Calculated properties

SnGe3C4 (Amm2) was studied in r2SCAN, where its mean bond length at the Sn site for 4-fold coordination equals 2.131 Å.
Within r2SCAN, Si3 Sn1 (Cm) is found to have a mean bond length at the Sn site for 4-fold coordination of 2.578 Å.
Within HSE06, Si4SnGe3 (P1) is found to have a mean bond length at the Sn site for 4-fold coordination of 2.586 Å.
C1 Ge2 Si4 Sn1 (Cm) was studied in r2SCAN, where its mean bond length at the Sn site for 4-fold coordination equals 2.526 Å and its mean bond length at the C site for 4-fold coordination equals 2.079 Å.